{"formula": "cubic Al4Sb3As", "sg": "No. 215", "case": "Br substitutional on As, alloy with ordered site occupancies", "xc": "r²SCAN+rVV10 with HSE06 band edges", "remark": "such peaks were too low in GaN", "emission peak if radiative (hole capture at charge +1) [eV]": 0.62}
{"formula": "tetragonal InAlP2", "sg": "P-4m2, #115", "case": "Pd replacing In (Pd_In)", "xc": "r²SCAN with HSE06 band edges", "remark": "such peaks were too low in GaN", "emission peak if radiative (electron capture at charge 0) [eV]": 1.09}
{"formula": "monoclinic Al7BN8", "sg": "Cm, #8", "case": "Ir replacing B (Ir_B), atomically ordered alloy", "xc": "r²SCAN with HSE06 band edges", "remark": "such peaks were too low in GaN", "emission peak if radiative (electron capture at charge +1) [eV]": 2.42}
{"formula": "orthorhombic Si2CN4", "sg": "Aea2, #41", "case": "Rh replacing Si (Rh_Si)", "xc": "r²SCAN with HSE06 band edges", "remark": "such peaks were too low in GaN", "emission peak if radiative (electron capture at charge 0) [eV]": 2.82}
{"formula": "tetragonal Zn2SnO4", "sg": "P4122, #91", "case": "Mo replacing Zn (Mo_Zn), site 4a, first coordination shell 6 × O, average site–O distance 2.13 Å", "xc": "r²SCAN with HSE06 band edges", "remark": "a lower state may be missing; an unsure finite-size correction; such peaks were too low in GaN", "emission peak if radiative (electron capture at charge +3) [eV]": 0.87}
{"formula": "rhombohedral LaAlO3", "sg": "R-3c", "case": "Pt on La's site", "xc": "r²SCAN with HSE06 band edges", "remark": "such peaks were too low in GaN", "emission peak if radiative (electron capture at charge 0) [eV]": 1.52}
{"formula": "HfZrO4", "sg": "Cmmm, #65", "case": "Ca replacing Zr (Ca_Zr)", "xc": "r²SCAN with HSE06 band edges + a polaron self-interaction correction", "remark": "such peaks were too low in GaN", "emission peak if radiative (electron capture at charge -1) [eV]": 3.16}
{"formula": "B-Nb2O5", "sg": "C2/c, #15", "case": "Ni replacing Nb (Ni_Nb)", "xc": "r²SCAN with HSE06 band edges", "remark": "a charge may not be stable; such peaks were too low in GaN; this method missed its lab check on levels", "emission peak if radiative (electron capture at charge -2) [eV]": 1.10}
{"formula": "Al2SbAs", "sg": "P-4m2", "case": "Co on Al's site, an ordered alloy", "xc": "r²SCAN+rVV10 with HSE06 band edges", "remark": "such peaks were too low in GaN; this method missed its lab check on levels", "emission peak if radiative (electron capture at charge 0) [eV]": 0.60}
{"formula": "cubic Mg3CdTe4", "sg": "P-43m, #215", "case": "Ge replacing Cd (Ge_Cd), atomically ordered alloy", "xc": "r²SCAN+rVV10 with HSE06 band edges", "remark": "such peaks were too low in GaN", "emission peak if radiative (electron capture at charge +1) [eV]": 1.38}
{"formula": "Ga3AlP4", "sg": "P-43m", "case": "Nb on Al's site, an ordered alloy", "xc": "r²SCAN with HSE06 band edges", "remark": "such peaks were too low in GaN", "emission peak if radiative (electron capture at charge +1) [eV]": 1.46}
{"formula": "1T-HfS2", "case": "Co replacing Hf (Co_Hf)", "xc": "r²SCAN+rVV10 with HSE06 band edges", "remark": "such peaks were too low in GaN; this method missed its lab check on levels", "emission peak if radiative (electron capture at charge 0) [eV]": 1.22}
{"formula": "alpha-AlF3", "sg": "R-3c, #167", "case": "interstitial Ar (Ar_i)", "xc": "r²SCAN with HSE06 band edges", "remark": "a lower state may be missing; the carriers may be the host's own; a charge may not be stable; such peaks were too low in GaN", "emission peak if radiative (electron capture at charge +1) [eV]": 7.55}
{"formula": "luzonite Ga3AlAs4", "sg": "P-43m", "case": "Ti on Al's site, an ordered alloy", "xc": "r²SCAN with HSE06 band edges", "remark": "such peaks were too low in GaN; this method missed its lab check on levels", "emission peak if radiative (electron capture at charge +1) [eV]": 0.88}
{"formula": "cubic InAl3As4", "sg": "P-43m, #215", "case": "Zr replacing In (Zr_In), atomically ordered alloy", "xc": "r²SCAN with HSE06 band edges + a polaron self-interaction correction", "remark": "such peaks were too low in GaN; this method missed its lab check on levels", "emission peak if radiative (hole capture at charge 0) [eV]": 1.30}